Simulation summary

- hydrogen bromide (HBr) [Pnma], (210) face: r2SCAN+D4 γ_surf 0.10 J/m²
- ordered Hg0.75Cd0.25Au2O4 [P-4]: r2SCAN+rVV10 density 11.73 g/cm3, cohesive energy of the solid 3.26 eV per atom
- sillimanite (Al2SiO5): r2SCAN, quasi-harmonic to first order αV/3 at 300 K (r2SCAN) 3.0 ppm/K, average linear thermal expansion coefficient from 300 to 1000 K calculated with r2SCAN 4.6 ppm/K, average Grüneisen parameter at 300 K (r2SCAN) 0.59, thermal pressure coefficient αK_T at 300 K calculated with r²SCAN 1.46 MPa/K; vs experiment: linear thermal expansion coefficient = 6.59 10⁻⁶/K (sillimanite), Grüneisen parameter = 0.771 (sillimanite, 298 K)
- Hf3O3N2 [Cmcm]: DFT-r2SCAN net magnetization 0.00 μB/atom
- Hg4ZnAs2Cl4 [I-4]: r2SCAN+rVV10 density 5.36 g/cm3, formation energy ΔEcp relative to the most competing phases 36 meV atom⁻¹, cohesive energy of the solid 2.09 eV per atom
- silver titanate (Ag2TiO3) [P63cm], temperature: 300: Boltzmann equation in the hybrid HSE06 orientationally averaged κph at T = 300 K from the BTE with HSE06 force constants 2.05 W m⁻¹ K⁻¹, lowest principal lattice thermal conductivity (LTC) at 300 K from an HSE06 phonon BTE calculation 1.95 W m⁻¹ K⁻¹, HSE06 Boltzmann-transport lattice thermal conductivity anisotropy (highest/lowest direction) at 300 K 1.15, average phonon broadening relative to mode frequency at 300 K from the BTE with the HSE06 hybrid functional 3.90 %, off-diagonal share of the lattice thermal conductivity at 300 K in an HSE06 BTE calculation 21.85 %
- Ba2PtIn2BiAs2 [P3m1]: r2SCAN+rVV10 density 7.10 g/cm3, formation energy ΔEcp relative to the most competing phases 147 meV atom⁻¹, cohesive energy of the solid 3.84 eV per atom, electronic density of states at the Fermi level N(EF) 0.13 per eV per atom
- Cs2NiTe2 [Pbam], temperature: 600, bands: hse06, doping: 21: Boltzmann transport at a constant relaxation time (r2SCAN's bands fitted to HSE06's, with spin-orbit coupling) p-type Seebeck coefficient S (CRTA, p = 10²¹ cm⁻³, T = 600 K) 99 μV/K, m*_cond (p = 10²¹ cm⁻³, T = 600 K) 2.71 m_e, hole complexity factor at 600 K and p = 10²¹ cm⁻³ 0.5, p-type power factor maximised over carrier concentration at 600 K for a 10 fs scattering time 11.2 μW/(cm K²), doping-optimized p-type power factor along the most favorable axis at 600 K for a 10 fs scattering time 41.3 μW/(cm K²), thermoelectric power factor (PF) anisotropy ratio, best/worst axis, with hole doping optimised for the best axis (T = 600 K) 555.9
- Na2InHf2N4F [R-3m], temperature: 300: DFT-HSE06 κL along the highest-κL direction (BTE, HSE06, 300 K) 13.11 W m⁻¹ K⁻¹, direction-averaged LTC in the isotopically pure limit at 300 K (phonon BTE at the HSE06 level) 9.46 W m⁻¹ K⁻¹, τ_4ph⁻¹/τ_tot⁻¹ for heat-carrying phonons at T = 300 K (HSE06, Boltzmann equation) 11.8 %, MFP below which phonons contribute 50% of κ_lat at 300 K (HSE06, BTE) 16.7 nm, κL along a at 300 K (HSE06, BTE) 13.11 W m⁻¹ K⁻¹, phononic thermal conductivity κph parallel to the crystallographic b axis at 300 K from the BTE at the HSE06 level 13.11 W m⁻¹ K⁻¹
- NiPtS2 [Pmna]: DFT-r2SCAN net magnetization 0.00 μB/atom
- zinc molybdate (ZnMoO4) [P2/c]: r2SCAN with independent particles and HSE06's gap, at 589 nm optical birefringence at λ = 589 nm (provided ħω is below the direct bandgap) 0.222, n at 589 nm (for ħω < direct Eg) 2.42
- Ta4Nb2C5 [C2/m]: DFT-r2SCAN signed spin polarisation of the current (majority +, minority −) 0.00 %, lowest intraband plasma frequency over all polarization directions 3.31 eV, maximum directional plasma frequency ωp,max 4.12 eV, resistivity–mean free path product 17.1 10⁻¹⁶ Ω m², resistivity–mean free path product along the most favorable axis 14.6 10⁻¹⁶ Ω m², ρ0λ along the worst transport axis 22.8 10⁻¹⁶ Ω m²
- m-tantalum trisulfide: DFT-r2SCAN lowest plasma energy Ep over electric-field directions 0.58 eV, principal plasma energy ratio ħω_p,mid/ħω_p,max 0.25, solar absorptance of a flat surface 64 %, luminous transmittance in daylight (10 nm film) 29 %, −Re(ε)/Im(ε) at a wavelength of 633 nm 0.00, reflectivity R(λ = 633 nm) 36 %
- NaCl-type magnesium telluride: r2SCANh net magnetization 0.00 μB/atom
- Zr2AlN MAX phase, spin-orbit: if heavy: DFT-r2SCAN ρel-ph (T = 300 K, lowest-resistivity direction) 22.50 μΩ-cm, maximum-to-minimum directional resistivity ratio 1.34, Ziman resistivity ρe-ph at T = 77 K (r²SCAN plus SOC correction, if any) 2.69 μΩ-cm, relative increase in electron-phonon resistivity with temperature at 300 K in r²SCAN (spin-orbit correction included, if any) 0.401 % per K, Drude relaxation time at 300 K (r2SCAN, with any spin-orbit correction) 11.9 fs, unscreened plasma frequency (r2SCAN, spin-orbit corrected where applicable) 4.08 eV
- SrMg5 [P6/mmm]: r2SCAN, for the best-conducting or the mean polarisation energy of the first plasmon for the polarisation of highest conductivity or averaged over polarisations 9.91 eV